Calculated properties

compound, symmetry, case, method, εzz (z normal to the (11-20) plane) [%]
trigonal barium disilicide, -, under biaxial strain of -0.75% in the (11-20) plane, r2SCAN, 0.381
Br6CsLiRbRh, "P3m1, No. 156", under biaxial strain of -1.5% in the (11-20) plane, r2SCAN, 0.749